PBE0-1/3 predicts that a neutral copper interstitial defect in Ba2ZrGeO6 in Fm-3m (40 atoms per supercell) has a theoretical widest DOS gap near the Fermi level EF of 5.055 eV and a theoretical HOMO-LUMO gap of 0.000 eV.
SOGGA predicts that a neutral cesium vacancy in CsRbHgSn in Amm2 (32-atom supercell, elemental reference states) (remark: doubtful: it includes the strain energy of another functional's geometry) has an energy of formation of 1.13 eV.